DFT results

unmodified NiAl (110) surface, ordered monolayer of the phosphonic acid C10H6F17O3P (R-PO(OH)2 → RPO3H* + ½ H2, R = 1H,1H,2H,2H-perfluorodecyl), coverage 2.89 molecules nm⁻², 1 per surface cell by rev-vdW-DF2 (remark: this kind of calculation missed its lab check; such changes were mostly too negative) → change in work function on coating -0.07 eV